DFT results

1. Ag2CuGaF6 (space group C2/m): PBEsol+D3(BJ) lowest zone-center optical phonon frequency (negative if imaginary) 36.27 cm⁻¹
2. Ca1 O2 (space group Cmcm): HSE06 lowest zone-center optical phonon frequency (negative if imaginary) 56.87 cm⁻¹